InTi3Se6 (space group Cm, #8), (001) slab / r2SCAN+rVV10 / surface energy 0.19 J/m²
Pd13Te2 (space group C2/m, #12), (11-1) slab / r2SCAN / surface energy 1.30 J/m²
CdInAsS (space group Pca21, #29), (110) slab / r2SCAN / surface energy 0.46 J/m²
NbO2 (space group P21/c), (011) surface / r2SCAN+rVV10 / surface energy 1.36 J/m²